rVV10 run on C10H12N2O8S2 (P-1) (remark: doubtful) finished: conduction-band effective mass = 5.02 m0
r2SCAN+D3(BJ) run on C₈H₄N₂S₂ (#14), at 6 GPa finished: conduction-band effective mass = 3.36 m0
DFT-r2SCAN run on SnC (#160) finished: conduction-band effective mass = 0.09 m0
DFT-PBEsol run on MgPb3S4 (C2/m), +2% biaxial strain in the (001) plane finished: conduction-band effective mass = 0.25 m0
DFT (LDA) run on InSbSSe2 (P3m1), +1% uniaxial strain along [11-20], other dimensions held finished: conduction-band effective mass = 0.19 m0
DFT-HSE06 run on ordered AlGaS₂.₅Se₀.₅ (#5), +1.5% biaxial strain in the (001) plane, other dimensions held finished: conduction-band effective mass = 0.14 m0
TASK run on K2NiF4-type Ca₂GeO₄ (#139), +0.75% biaxial strain in the (001) plane finished: conduction-band effective mass = 0.49 m0
MS0 run on CaZnO2 (Pmmn) finished: conduction-band effective mass = 0.33 m0
DFT (LDA) run on β-PbO (Pbcm) finished: conduction-band effective mass = 0.33 m0
DFT (LDA) run on XeF2 (I4/mmm), +1.5% uniaxial strain along [001], other dimensions held finished: conduction-band effective mass = 1.20 m0
DFT-r2SCAN run on KInF3 (R3) finished: conduction-band effective mass = 0.75 m0
DFT-r2SCAN run on Na₃MnCl₅ (#140) finished: conduction-band effective mass = 4.05 m0